Compound; Space group; Method; DOS within ~0.2 eV of EF [states/eV per atom]
MgGePAs; R3m; DFT (r2SCAN); 0.286